Computed values

HSE06-D3(BJ)//r2SCAN+rVV10 predicts that the reaction O-[C3H9Si]* + RuCp2 → O-Ru(C5H5)* + [C3H9Si]C5H5 (RuCp2 = bis(cyclopentadienyl)ruthenium) at a full inhibitor layer of (dimethylamino)trimethylsilane (bound by SiMe3(NMe2) + H* → SiC3H9* + C2H7N; 2.8 per nm²) on amorphous SiO2 with 4.1 OH per nm² (1.45 nm² cell) (remark: not checked against measurements; a higher saddle may lie on the way; one patch of a glass that a learned potential made; the slab has a lower form) has a ΔETS (vs. separated reactants) of 3.81 eV and an energy barrier with respect to the adsorbed state of 4.38 eV.